With HSE06 + spin-orbit coupling, we obtain for p-type conduction in LaTa3O9 (#62) a S at carrier concentration 1e+18 cm⁻³ and T = 300 K of 594 μV/K, a S at carrier concentration 1e+19 cm⁻³ and T = 300 K of 397 μV/K, a S at carrier concentration 1e+20 cm⁻³ and T = 300 K of 214 μV/K and a S at carrier concentration 1e+21 cm⁻³ and T = 300 K of 88 μV/K.

Calculations on electrons in PbLa3VO8 (Cmcm) with r²SCAN + spin-orbit coupling yield a S at carrier concentration 1e+18 cm⁻³ and T = 600 K of -784 μV/K, a S at carrier concentration 1e+19 cm⁻³ and T = 600 K of -585 μV/K, a S at carrier concentration 1e+20 cm⁻³ and T = 600 K of -386 μV/K and a S at carrier concentration 1e+21 cm⁻³ and T = 600 K of -186 μV/K.

With r²SCAN+rVV10, we obtain for Sr6TeSe3S2 (#12) (T = 600 K) a cutoff frequency for 50% of the phonon heat transport of 48 cm⁻¹ and a cutoff frequency for 90% of the phonon heat transport of 101 cm⁻¹.

With DFT-r2SCAN, we obtain for Mg2OsH6 (Fm-3m) an Os–H nearest-neighbor distance of 1.68 Å and a Mg–H nearest-neighbor distance of 2.35 Å.